{"formula": "Ba6Os2ON6", "sg": "R-3, No. 148", "case": "(01-12) face, top layer 2 Ba, then O", "xc": "r2SCAN", "E_vac − EF [eV]": 2.88}